First-principles data

At the HSEsol level, HfO4Sn (I4_1/a) (remark: doubtful: it includes the strain energy of another functional's geometry) shows a formation energy referenced to the P42/nmc phases of HfO2 and SnO2 of -27.78 meV per atom.